Computed values

SrCa₂NAs (P4/mmm), at the lattice parameters of SrCa₂NSb; HSE; computed bandgap energy 1.02 eV
CsRbCaH4 (I4mm); PBEsol+D3(BJ); computed minimum direct energy gap 2.847 eV
Ca₂TiSnO₆ (Fm3̄m); mBEEF; heat of formation -2.86 eV/atom
Y₅Ge₂O₁₂ (C2/m); GGA-PBEsol; DOS near E_F (about ±0.4 eV) 0.649 states/eV per atom; isotropic shear modulus μ (Hill approximation) 72.40 GPa; Young's modulus E in the Hill approximation 189.6 GPa; Voigt-Reuss-Hill Poisson ratio ν_VRH 0.309; longitudinal sound speed in the polycrystalline material 6.934 km/s; transverse elastic wave velocity in the polycrystal 3.646 km/s